At the DFT (r2SCAN) level, LiMgIrAl intermetallic (#216) shows a mass per unit volume of 7.20 g/cc, an E_coh per atom of 4.09 eV/atom and a density of states at the Fermi level of 0.31 per eV per atom.